Calculated properties

Compound & Symmetry & Functional & Remark & Formation energy per atom [eV per atom] \\
\hline
Sc$_{4}$Ca$_{3}$O$_{9}$ & R$\bar{3}$, No. 148 & HSE06 & - & -3.4 \\
Ag$_{2}$SiSeTe$_{2}$ & Cmc2$_{1}$, No. 36 & LDA & doubtful: it includes the strain energy of another functional's geometry & 0.0 \\
ZnAgAl & P$\bar{6}$m2, No. 187 & PET-MAD-S 1.6 (machine-learned potential) & - & 0.1 \\
HgYO$_{6}$I & P312, No. 149 & r2SCAN & - & -1.3 \\